First-principles data

HSE06 hybrid DFT predicts that SrAuBi (P-6m2) has a mean density of states in a window of roughly ±0.2 eV centred on EF of 0.167 states/eV per atom and a ⟨vF⟩ of 4.338 10⁵ m/s.
AM05 predicts that TiNbMo6 (#38) has a mean density of states in a window of roughly ±0.2 eV centred on EF of 0.589 states/eV per atom.
HSEsol predicts that Pt8NiPd (#83) (+1.6% biaxial strain in (001), no Poisson relaxation) has a mean density of states in a window of roughly ±0.2 eV centred on EF of 0.512 states/eV per atom, a spin polarisation of the electronic states near the Fermi level of -36.36 % and a largest on-site spin moment of 1.457 Bohr magnetons.
vdW-DF predicts that TiTaMo6 (#38) has a mean density of states in a window of roughly ±0.2 eV centred on EF of 0.538 states/eV per atom.
DFT (PBEsol) gives AgPdAl2 (#225) a mean density of states in a window of roughly ±0.2 eV centred on EF of 0.204 states/eV per atom, an isotropic shear modulus μ (Hill approximation) of 40.88 GPa, a Hill Young's modulus EH of 112.0 GPa, a stiffness matrix element C11 of 163.1 GPa, a stiffness matrix element C12 of 132.8 GPa and a stiffness matrix element C44 of 77.35 GPa.
DFT (PBEsol) gives TmAgTe2 (P-421m) a mean density of states in a window of roughly ±0.2 eV centred on EF of 2.439 states/eV per atom, a spin polarisation of the electronic states near the Fermi level of -78.72 % and a largest on-site spin moment of 1.459 Bohr magnetons.
HISS+SOC predicts that TiNiSi (#129) (with the lattice vectors of ZrNiSi) has a mean density of states in a window of roughly ±0.2 eV centred on EF of 0.287 states/eV per atom.
r2SCAN+rVV10 gives ZrNiGe2 (#129) a mean density of states in a window of roughly ±0.2 eV centred on EF of 0.606 states/eV per atom.
mBEEF gives A15 W (biaxially strained by +1.5% in the (001) plane) a mean density of states in a window of roughly ±0.2 eV centred on EF of 0.304 states/eV per atom, an E_strained − E_unstrained of 15.15 meV atom⁻¹ and a mean biaxial stress (tension positive) of 10.25 GPa.
r2SCAN meta-GGA gives Al3N2Sb (#119) a mean density of states in a window of roughly ±0.2 eV centred on EF of 0.299 states/eV per atom.
DFT-LDA predicts that MnFe2Si (Fm-3m) (+1.6% biaxial strain in the (110) plane) has a mean density of states in a window of roughly ±0.2 eV centred on EF of 1.006 states/eV per atom, a ⟨vF⟩ of 1.326 10⁵ m/s, a spin polarisation of the electronic states near the Fermi level of 96.30 % and a largest on-site spin moment of 2.319 Bohr magnetons.
HSE06 hybrid DFT predicts that TiVGe (P4/nmm) (+1.2% shear strain between [001] and [110]) has a mean density of states in a window of roughly ±0.2 eV centred on EF of 0.431 states/eV per atom, an E_strained − E_unstrained of 0.667 meV atom⁻¹ and a shear component of the stress tensor of 1.203 GPa.
r2SCAN meta-GGA predicts that Ti3Pt4 (#139) (uniaxial strain ∥ [100]: +1.6%, transverse dimensions constant) has a mean density of states in a window of roughly ±0.2 eV centred on EF of 0.697 states/eV per atom, an E_strained − E_unstrained of 2.791 meV atom⁻¹ and a stress along the uniaxial loading direction (positive for tension) of 3.578 GPa.
vdW-DF3-opt2 gives Si3C (P-4m2) (+1.6% biaxial strain in the (001) plane) a mean density of states in a window of roughly ±0.2 eV centred on EF of 0.088 states/eV per atom, an E_strained − E_unstrained of 4.992 meV atom⁻¹ and a mean biaxial stress (tension positive) of 3.464 GPa.
DFT (PBEsol) gives In2GaTe3 (#164) (biaxially strained by -2% in the (0001) plane) a mean density of states in a window of roughly ±0.2 eV centred on EF of 0.376 states/eV per atom, an orientationally averaged unscreened plasma frequency of 6.312 eV, a ħω_p,ab of 6.309 eV, a ρ × λ (directional average) of 12.88 10⁻¹⁶ Ω m², a ρλ figure of merit for basal-plane transport of 12.98 10⁻¹⁶ Ω m² and a ρ × λ parallel to the c axis of 12.69 10⁻¹⁶ Ω m².
DFT-LDA predicts that Sc3CoIn2 (#123) (biaxially strained by -2.4% in the (110) plane) (remark: doubtful) has a mean density of states in a window of roughly ±0.2 eV centred on EF of 0.714 states/eV per atom.